{"formula": "orthorhombic NbWMo", "sg": "Fmm2", "case": "(010) surface plane, 9.0 Å film", "xc": "PBE", "density of states within about 0.2 eV of the Fermi level [states/eV per atom]": 0.740}
{"formula": "molysite (iron(III) chloride)", "case": "free-standing 2D crystal, 2 layers", "xc": "LDA", "remark": "not the ground state", "electron affinity [eV]": 7.19}